Computed values

compound; case; theory; remark; E_ads for reactive adsorption from the gas phase (negative if exothermic) [eV]
SiMe3(NHSiMe3) adsorbed on bare Si(100), with buckled dimers (p(2×2)); coverage 0.85 per nm², reacted: split into SiC3H9 (on Si) and SiC3H10N (on Si), 1 Si-N bond opened; HSE06-D3//r2SCAN+rVV10; "the same calculation in r2SCAN+rVV10 missed its lab check; other products may be lower"; -2.88